Computed values

Q: What does DFT-LDA give for polar orthorhombic (Pca21) Hf0.5Zr0.5O2 with Lu on 12.5% of the cation sites and compensating vacancies on 3.12% of the O sites (stress-free, one quasi-random Hf14Zr14Lu4O62 cell)?
A: The tr(ε^S)/3 (static, relative) is 24.9, the static dielectric tensor component ε11 at fixed strain, with 1 along the long axis a is 20.7, the strain-clamped static dielectric constant εbb is 24.8 and the static dielectric constant along the polar c axis at fixed strain is 29.3.

Q: What does r2SCAN+rVV10 give for tetragonal (P42/nmc) ZrO2 with Mg on 3.12% of the cation sites and compensating vacancies on 1.56% of the O sites (clamped to the polar phase's (001) plane at -3% biaxial strain, in its own lowest orientation, one quasi-random Zr31MgO63 cell) (remark: this method missed its lab check)?
A: The tr(ε^S)/3 (static, relative) is 37.4, the static relative permittivity perpendicular to the film (constant strain, fourfold axis normal to the film) is 18.6, the lowest principal static κ at fixed strain is 18.6, the median principal value of the static relative permittivity tensor, constant strain is 42.8 and the maximum principal value of the clamped static dielectric tensor (constant strain) is 50.9.

Q: What does r2SCAN+rVV10 give for monoclinic (P21/c) Hf0.75Zr0.25O2 with uncompensated vacancies on 1.56% of the O sites (stress-free, one quasi-random Hf24Zr8O63 cell) (remark: not checked against measurements)?
A: The tr(ε^S)/3 (static, relative) is 17.9, the ε∞ (mean) is 4.82, the lowest principal static κ at fixed strain is 14.5, the median principal value of the static relative permittivity tensor, constant strain is 18.6 and the maximum principal value of the clamped static dielectric tensor (constant strain) is 20.5.

Task: estimate the r2SCAN+rVV10 with PBEsol's Born charges and ε∞ result for a coherent, periodic multilayer of rock-salt-type MgO and CaO with layers parallel to (110) (3 and 1 cation planes in turn, stress-free, space group Pmmm, pseudocubic axes a ≤ b, single domain at 0 K and fixed strain) (remark: not checked against measurements; r2SCAN+rVV10 misses the rise in permittivity seen in real (Be,Mg)O films).
Answer: average total (electronic + ionic) dielectric constant 15.9, out-of-plane static dielectric constant 12.7, static εr (E ∥ a) 14.9, static κ along the b axis 14.9 and total (ionic + electronic) dielectric constant in the c direction 18.0

Q: What does DFT (r2SCAN) give for Al-doped ferroelectric orthorhombic HfO2 (Pca2_1) with 12.5% of the cations substituted, the dopants clustered on neighboring sites and charge-compensating vacancies on 3.12% of the O sites (relaxed lattice, Hf28Al4O62 simulation cell)?
A: The tr(ε^S)/3 (static, relative) is 20.5, the static dielectric tensor component ε11 at fixed strain, with 1 along the long axis a is 17.8, the strain-clamped static dielectric constant εbb is 21.9 and the static dielectric constant along the polar c axis at fixed strain is 21.8.

Task: estimate the DFT (PBEsol) result for polar Pca2₁ Hf0.5Zr0.5O2 containing Sr on 3.12% of cation sites together with compensating O-site vacancies on 1.56% of O sites ((111) growth plane, -2% biaxial strain, disorder represented by a single quasi-random Zr16Hf15SrO63 supercell) (remark: not checked against measurements).
Answer: tr(ε^S)/3 (static, relative) 23.5, ε⊥ (static, normal to the film plane, fixed strain) 25.2, ε∞ (mean) 5.28, static dielectric tensor component ε11 at fixed strain, with 1 along the long axis a 20.4, strain-clamped static dielectric constant εbb 24.6 and static dielectric constant along the polar c axis at fixed strain 25.5

Task: estimate the DFT-LDA result for a rutile TiO2 supercell (8 formula units) with 1 Zn and 1 W substituting for Ti atoms (most stable arrangement identified, unstressed, Cm (No. 8), ideal rutile frame with a ≤ b, mechanically clamped monodomain at 0 K) (remark: the same calculation in r2SCAN+rVV10 missed its lab check; functionals give different space groups; the cell is polar, so this may be a frozen ferroelectric's response; undoped rutile TiO2 comes out much too soft).
Answer: average total (electronic + ionic) dielectric constant 112, static εr (E ∥ a) 130, static κ along the b axis 130 and total (ionic + electronic) dielectric constant in the c direction 76.3

Task: estimate the r2SCAN+rVV10 result for polar orthorhombic (Pca21) Hf0.5Zr0.5O2 with Ga on 12.5% of the cation sites and compensating vacancies on 3.12% of the O sites ((001) film at -2% biaxial strain, one quasi-random Hf14Zr14Ga4O62 cell) (remark: not checked against measurements).
Answer: tr(ε^S)/3 (static, relative) 22.8, ε⊥ (static, normal to the film plane, fixed strain) 27.2, ε∞ (mean) 4.76, static dielectric tensor component ε11 at fixed strain, with 1 along the long axis a 19.3, strain-clamped static dielectric constant εbb 22.0 and static dielectric constant along the polar c axis at fixed strain 27.2

Task: estimate the r2SCAN+rVV10 with PBEsol's Born charges and ε∞ result for a rutile TiO2 supercell (8 formula units) with 1 Lu and 1 Ta substituting for Ti atoms (most stable arrangement identified, unstressed, Cm (No. 8), ideal rutile frame with a ≤ b, mechanically clamped monodomain at 0 K) (remark: this method missed its lab check; a very soft mode makes the permittivity uncertain along one axis; functionals disagree over twofold along one direction; the cell is polar, so this may be a frozen ferroelectric's response; undoped rutile TiO2 comes out much too soft).
Answer: average total (electronic + ionic) dielectric constant 204, static εr (E ∥ a) 251, static κ along the b axis 251 and total (ionic + electronic) dielectric constant in the c direction 110

Q: What does DFT (PBEsol) give for polar orthorhombic (Pca21) HfO2 with Si on 9.38% of the cation sites (stress-free, one quasi-random Hf29Si3O64 cell) (remark: the cell is held, and may deform if free)?
A: The tr(ε^S)/3 (static, relative) is 29.0, the static dielectric tensor component ε11 at fixed strain, with 1 along the long axis a is 19.6, the strain-clamped static dielectric constant εbb is 31.1 and the static dielectric constant along the polar c axis at fixed strain is 36.4.

Task: estimate the hybrid DFT (HSE06) result for t-HfO2:Pb (P42/nmc) with 6.25% Pb on the cation sublattice and 3.12% charge-compensating V_O on the O sublattice (zero external stress, random alloy modelled by one Hf30Pb2O62 SQS) (remark: the same calculation in r2SCAN+rVV10 missed its lab check; the tetragonal cell is distorted, and is tetragonal only on average).
Answer: tr(ε^S)/3 (static, relative) 29.5, lowest principal static κ at fixed strain 24.8, median principal value of the static relative permittivity tensor, constant strain 29.4 and maximum principal value of the clamped static dielectric tensor (constant strain) 34.4

Q: What does hybrid DFT (HSE06) give for ZrO2 in the tetragonal P42/nmc structure with Sc replacing 6.25% of the cations and F replacing 3.12% of the anions (zero external stress, random alloy modelled by one Zr30Sc2O62F2 SQS) (remark: the same calculation in r2SCAN+rVV10 missed its lab check)?
A: The tr(ε^S)/3 (static, relative) is 52.1, the lowest principal static κ at fixed strain is 18.6, the median principal value of the static relative permittivity tensor, constant strain is 66.3 and the maximum principal value of the clamped static dielectric tensor (constant strain) is 71.2.

Q: What does DFT (PBEsol) give for Y,Si-codoped polar orthorhombic (Pca2_1) HfO2 with Y on 12.5% and Si on 6.25% of the cation sites and compensating vacancies on 3.12% of the O sites (zero external stress, random alloy modelled by one Hf26Y4Si2O62 SQS) (remark: the polar phase is strongly distorted)?
A: The tr(ε^S)/3 (static, relative) is 27.4, the static dielectric tensor component ε11 at fixed strain, with 1 along the long axis a is 20.2, the strain-clamped static dielectric constant εbb is 27.5 and the static dielectric constant along the polar c axis at fixed strain is 34.4.

Q: What does r2SCAN+rVV10 give for monoclinic P21/c ZrO2 with 6.25% cation-site Er doping and 1.56% of O sites vacant for charge compensation (film constrained in plane to the (111) net of the polar phase, biaxially strained by +2%, own lowest-energy orientation, alloy modeled by one Zr30Er2O63 SQS) (remark: not checked against measurements)?
A: The tr(ε^S)/3 (static, relative) is 20.7, the out-of-plane static dielectric constant (constant strain, long axis ~55° and twofold axis ~55° from the film normal, normal inside the obtuse angle) is 21.3, the ε∞ (mean) is 4.94, the lowest principal static κ at fixed strain is 18.0, the median principal value of the static relative permittivity tensor, constant strain is 21.8 and the maximum principal value of the clamped static dielectric tensor (constant strain) is 22.3.

Q: What does DFT (PBEsol) give for polar Pca2₁ Hf0.5Zr0.5O2 containing Sm on 18.8% of cation sites together with compensating O-site vacancies on 4.69% of O sites (zero external stress, random alloy modelled by one Hf13Zr13Sm6O61 SQS) (remark: the polar phase is strongly distorted; a more distorted form of the stress-free polar phase is lower)?
A: The tr(ε^S)/3 (static, relative) is 27.2, the static dielectric tensor component ε11 at fixed strain, with 1 along the long axis a is 22.6, the strain-clamped static dielectric constant εbb is 26.4 and the static dielectric constant along the polar c axis at fixed strain is 32.8.

Q: What does r2SCAN+rVV10 give for ZrO2:Sc,V (3.12 and 3.12 cat%, respectively) in the monoclinic P21/c phase (zero external stress, random alloy modelled by one Zr30ScVO64 SQS)?
A: The tr(ε^S)/3 (static, relative) is 20.9, the lowest principal static κ at fixed strain is 16.6, the median principal value of the static relative permittivity tensor, constant strain is 22.0 and the maximum principal value of the clamped static dielectric tensor (constant strain) is 24.0.

Q: What does DFT (PBEsol) give for monoclinic (P21/c) HfO2 with Al on 3.12% and Gd on 3.12% of cation sites and compensating vacancies on 1.56% of O sites (zero external stress, random alloy modelled by one Hf30AlGdO63 SQS)?
A: The tr(ε^S)/3 (static, relative) is 18.6, the lowest principal static κ at fixed strain is 15.8, the median principal value of the static relative permittivity tensor, constant strain is 19.8 and the maximum principal value of the clamped static dielectric tensor (constant strain) is 20.3.

Task: estimate the DFT-LDA result for monoclinic P21/c ZrO2 with 6.25% cation-site Sc doping and 1.56% of O sites vacant for charge compensation (film constrained in plane to the (001) net of the polar phase, biaxially strained by 0%, own lowest-energy orientation, alloy modeled by one Zr30Sc2O63 SQS) (remark: not checked against measurements).
Answer: tr(ε^S)/3 (static, relative) 19.0, strain-clamped static relative permittivity normal to the film, longest cell axis out of plane and unique twofold axis in plane 16.1, ε∞ (mean) 5.26, lowest principal static κ at fixed strain 15.9, median principal value of the static relative permittivity tensor, constant strain 20.2 and maximum principal value of the clamped static dielectric tensor (constant strain) 21.0

Task: estimate the DFT (r2SCAN) result for monoclinic (P21/c) ZrO2 with Ti on 3.12% of the cation sites (stress-free, one quasi-random Zr31TiO64 cell).
Answer: tr(ε^S)/3 (static, relative) 20.8, lowest principal static κ at fixed strain 16.9, median principal value of the static relative permittivity tensor, constant strain 21.7 and maximum principal value of the clamped static dielectric tensor (constant strain) 23.8

Q: What does hybrid DFT (HSE06) give for polar orthorhombic (Pca21) Hf0.5Zr0.5O2 with In on 12.5% of the cation sites and compensating vacancies on 3.12% of the O sites (stress-free, one quasi-random Hf14Zr14In4O62 cell)?
A: The tr(ε^S)/3 (static, relative) is 25.3, the static dielectric tensor component ε11 at fixed strain, with 1 along the long axis a is 19.2, the strain-clamped static dielectric constant εbb is 25.1 and the static dielectric constant along the polar c axis at fixed strain is 31.5.

Task: estimate the DFT (PBEsol) result for rutile TiO2 codoped with 1 Al_Ti and 1 F_O per 8 f.u. (lowest-energy arrangement identified, coherent (110) epitaxial film on IrO2, Cm, a ≤ b in the ideal rutile setting, single-domain constant-strain response at 0 K) (remark: the same calculation in r2SCAN+rVV10 missed its lab check; the cell is polar, so this may be a frozen ferroelectric's response; undoped rutile TiO2 comes out much too soft).
Answer: average total (electronic + ionic) dielectric constant 64.6, out-of-plane static κ 92.7, static εr (E ∥ a) 74.8, static κ along the b axis 74.8 and total (ionic + electronic) dielectric constant in the c direction 44.3

Q: What does hybrid DFT (HSE06) give for tetragonal ZrO2 in P42/nmc with V at 12.5% of the cation sites and cation vacancies at 3.12% of the cation sites for charge neutrality (zero external stress, random alloy modelled by one Zr27V4O64 SQS) (remark: the same calculation in r2SCAN+rVV10 missed its lab check; the tetragonal cell is distorted, and is tetragonal only on average)?
A: The tr(ε^S)/3 (static, relative) is 30.8, the lowest principal static κ at fixed strain is 21.6, the median principal value of the static relative permittivity tensor, constant strain is 32.5 and the maximum principal value of the clamped static dielectric tensor (constant strain) is 38.4.

Q: What does r2SCAN+rVV10 with PBEsol's Born charges and ε∞ give for rutile TiO2 with 2 Al for Ti and 1 O vacancy in 16 formula units (lowest arrangement found, (100) film at 0% biaxial strain, space group Fmm2, the ideal rutile cell's axes, single domain at 0 K and fixed strain) (remark: this method missed its lab check; functionals give different space groups; the cell is polar, so this may be a frozen ferroelectric's response; undoped rutile TiO2 comes out much too soft)?
A: The average total (electronic + ionic) dielectric constant is 381, the out-of-plane static κ is 94.9, the static εr (E ∥ a) is 95.5, the static κ along the b axis is 95.5 and the total (ionic + electronic) dielectric constant in the c direction is 950.

Q: What does DFT (PBEsol) give for polar orthorhombic (Pca21) ZrO2 ((011) film at +1% biaxial strain) (remark: not checked against measurements)?
A: The tr(ε^S)/3 (static, relative) is 27.4, the ε⊥ (static, normal to the film plane, fixed strain) is 29.1, the ε∞ (mean) is 5.52, the static dielectric tensor component ε11 at fixed strain, with 1 along the long axis a is 23.4, the strain-clamped static dielectric constant εbb is 29.9 and the static dielectric constant along the polar c axis at fixed strain is 28.9.

Q: What does DFT-LDA give for ZrO2:Ga,Ta (3.12 and 3.12 cat%, respectively) in the monoclinic P21/c phase (zero external stress, random alloy modelled by one Zr30GaTaO64 SQS)?
A: The tr(ε^S)/3 (static, relative) is 19.8, the lowest principal static κ at fixed strain is 16.2, the median principal value of the static relative permittivity tensor, constant strain is 20.7 and the maximum principal value of the clamped static dielectric tensor (constant strain) is 22.5.

Task: estimate the DFT-LDA result for Sr-doped rock-salt MgO (2 Sr replacing Mg in 16 formula units) (one quasi-random cell, stress-free, space group Fmmm, pseudocubic axes a ≤ b ≤ c, single domain at 0 K and fixed strain) (remark: the same calculation in r2SCAN+rVV10 missed its lab check; r2SCAN+rVV10 misses the rise in permittivity seen in real (Be,Mg)O films).
Answer: average total (electronic + ionic) dielectric constant 16.6, static εr (E ∥ a) 15.6, static κ along the b axis 15.6 and total (ionic + electronic) dielectric constant in the c direction 18.5

Task: estimate the DFT-LDA result for tetragonal P42/nmc Hf0.5Zr0.5O2 with Ti substituting 6.25% of the cations (film constrained in plane to the (111) net of the polar phase, biaxially strained by 0%, own lowest-energy orientation, alloy modeled by one Hf15Zr15Ti2O64 SQS) (remark: the same calculation in r2SCAN+rVV10 missed its lab check).
Answer: tr(ε^S)/3 (static, relative) 56.1, static permittivity normal to the film at fixed strain, with its fourfold axis at about 55° to the film's normal 37.3, lowest principal static κ at fixed strain 19.7, median principal value of the static relative permittivity tensor, constant strain 43.9 and maximum principal value of the clamped static dielectric tensor (constant strain) 104.7

Task: estimate the r2SCAN+rVV10 result for P21/c ZrO2 co-doped with 12.5% La on the cation sublattice and 6.25% F on the anion sublattice (zero external stress, random alloy modelled by one Zr28La4O60F4 SQS).
Answer: tr(ε^S)/3 (static, relative) 20.8, lowest principal static κ at fixed strain 18.6, median principal value of the static relative permittivity tensor, constant strain 20.5 and maximum principal value of the clamped static dielectric tensor (constant strain) 23.2

Q: What does r2SCAN+rVV10 with PBEsol's Born charges and ε∞ give for a rutile TiO2 supercell (8 formula units) with 2 Ga and 2 Ta substituting for Ti atoms (most stable arrangement identified, unstressed, Cm (No. 8), ideal rutile frame with a ≤ b, mechanically clamped monodomain at 0 K) (remark: this method missed its lab check; a very soft mode makes the permittivity uncertain along one axis; functionals disagree on whether it's polar; the cell is polar, so this may be a frozen ferroelectric's response; undoped rutile TiO2 comes out much too soft)?
A: The average total (electronic + ionic) dielectric constant is 133, the static εr (E ∥ a) is 168, the static κ along the b axis is 168 and the total (ionic + electronic) dielectric constant in the c direction is 63.8.

Task: estimate the r2SCAN+rVV10 result for t-HfO2:Al (P42/nmc) with 6.25% Al on the cation sublattice and 1.56% charge-compensating V_O on the O sublattice (film constrained in plane to the (111) net of the polar phase, biaxially strained by 0%, own lowest-energy orientation, alloy modeled by one Hf30Al2O63 SQS) (remark: this method missed its lab check; the tetragonal cell is distorted, and is tetragonal only on average).
Answer: tr(ε^S)/3 (static, relative) 28.5, static permittivity normal to the film at fixed strain, with its fourfold axis at about 55° to the film's normal 29.3, lowest principal static κ at fixed strain 20.6, median principal value of the static relative permittivity tensor, constant strain 30.8 and maximum principal value of the clamped static dielectric tensor (constant strain) 34.2

Q: What does DFT-LDA give for monoclinic (P21/c) Hf0.5Zr0.5O2 with La on 3.12% and Al on 3.12% of cation sites and compensating vacancies on 1.56% of O sites (zero external stress, random alloy modelled by one Hf15Zr15LaAlO63 SQS)?
A: The tr(ε^S)/3 (static, relative) is 18.9, the lowest principal static κ at fixed strain is 15.9, the median principal value of the static relative permittivity tensor, constant strain is 20.0 and the maximum principal value of the clamped static dielectric tensor (constant strain) is 20.9.

Task: estimate the r2SCAN+rVV10 with PBEsol's Born charges and ε∞ result for anatase TiO2 with 4 In for Ti and 4 Sb for Ti in 8 formula units (lowest arrangement found, stress-free, space group I-4m2, the ideal anatase cell's axes a ≤ b, single domain at 0 K and fixed strain) (remark: this method missed its lab check).
Answer: average total (electronic + ionic) dielectric constant 10.0, static εr (E ∥ a) 10.3, static κ along the b axis 10.3 and total (ionic + electronic) dielectric constant in the c direction 9.44